Computed values

Crystal  Symmetry  Case  Theory  Calculated smallest valence-to-conduction band gap at the same k-point [eV]
Rb2MgGeTe4  No. 121  (100) in-plane biaxial strain of +0.8%  HSE  1.747
KSeO2F  P21/m  -  OFR2  3.233
Mg2SeTe  No. 156  at p = 4.5 GPa  mBEEF  2.982
ScGaAl2N4  No. 65  -0.75% uniaxial strain parallel to [100]  GLLB-SC  4.226